DFT results

crystal & space group & system & method & remark & result \\
\hline
Y2S3 & Fddd & +2% biaxial strain in the (001) plane, other dimensions held & DFT-PBEsol & - & hole effective mass (harmonic mean over directions) 0.567 m_0; strain energy per atom 6.502 meV/atom; average in-plane stress (tensile positive) 2.232 GPa \\
potassium hexafluoroantimonate (KSbF$_6$) & Fm-3m, No. 225 & [001] axis strained uniaxially by +1% & DFT (LDA) & doubtful & hole effective mass (harmonic mean over directions) 9.174 m_0 \\
InGaSSe & Pmn2$_1$, No. 31 & ε$_{biax}$ = +2% in the (001) plane, all other strains zero & GLLB-SC & doubtful & hole effective mass (harmonic mean over directions) 0.586 m_0 \\
fergusonite lutetium tantalate & C2/c, No. 15 & - & DFT-PBEsol & - & hole effective mass (harmonic mean over directions) 1.788 m_0 \\
CuFe$_2$IO$_6$ & R3, No. 146 & - & DFT-r2SCAN & not the ground state; doubtful & hole effective mass (harmonic mean over directions) 3.405 m_0 \\
lead metaborate (PbB$_2$O$_4$) & Cccm, No. 66 & - & DFT-PBEsol & - & hole effective mass (harmonic mean over directions) 1.605 m_0; median optical transition energy 7.898 eV \\
MgInBr$_3$ & Pnma, No. 62 & - & DFT-PBEsol & - & hole effective mass (harmonic mean over directions) 0.807 m_0 \\
C$_7$H$_7$IN$_2$O & P-1, No. 2 & - & vdW-DF3-opt2 & doubtful & hole effective mass (harmonic mean over directions) 2.779 m_0 \\
Na$_2$SnS$_2$Te & Imm2, No. 44 & with the lattice vectors of Ag$_2$SnS$_2$Te & DFT-PBEsol & doubtful & hole effective mass (harmonic mean over directions) 1.758 m_0 \\
Pb$_2$ZnS$_2$Se & Cmc2$_1$, No. 36 & - & DFT-r2SCAN & - & hole effective mass (harmonic mean over directions) 0.765 m_0 \\
ZrSn$_2$S$_4$Se$_2$ & C2/m, No. 12 & - & rev-vdW-DF2 & doubtful: the gap is so narrow that the bands may be inverted & hole effective mass (harmonic mean over directions) 0.569 m_0 \\
KAlSeTe & P222$_1$, No. 17 & - & DFT (LDA) & - & hole effective mass (harmonic mean over directions) 0.544 m_0 \\